According to DFT-r2SCAN, an O atom (neighbours Ga at 1.91 Å (which has 4 O), In at 2.08 Å (5 O), Zn at 2.19 Å (4 O), In at 2.38 Å (3 O); 2.98 Å from the defect) at an O vacancy holding one H (charge -1; as H on metal; the missing O was bonded to 3 In and 1 Zn; nearest metals In at 2.1 Å, Zn at 2.3 Å, In at 2.5 Å, In at 2.8 Å and Ga at 3.0 Å) in amorphous form of InGaZnO4 (remark: such values missed their lab check; a learned potential made the glass; it may ionize in a larger cell; metals trap two of the electrons, and in HSE06 such forms are almost never as stable as charge +1; includes a lasting rearrangement of the glass) has a ¹⁷O QCC (C_Q) of 3.50 MHz and an EFG asymmetry parameter η of 0.61.